Compound  System  Method  Remark  Local magnetic moment on the N atom in charge state 0, within its PAW sphere [Bohr magnetons]
rhombohedral barium metatitanate  interstitial nitrogen atom (Nᵢ)  r²SCAN  the spin is unsure; a lower state may be missing  0.46